Computed values

| formula | system | theory | computed E_g^dir [eV] |
|---|---|---|---|
| BiSb3Se2Te4 | sheet, +1% biaxial strain in its plane | HSE06@PBE | 1.307 |